Simulation summary

We ran DFT-r2SCAN on an In atom (bonded to 5 O; 3.88 Å from the defect) at interstitial H (charge -1; as H on metal; nearest metals Ga at 1.6 Å, Zn at 1.8 Å, Zn at 2.9 Å, Ga at 3.1 Å and Zn at 3.5 Å) in amorphous form of InGaZnO$_4$ (remark: such values missed their lab check, which had only other elements; a learned potential made the glass; usually not the lowest form at this charge; includes a lasting rearrangement of the glass) and found that its ¹¹⁵In NMR quadrupolar coupling parameter C_Q is 249 MHz and its asymmetry η$_Q$ of the quadrupole coupling tensor is 0.75.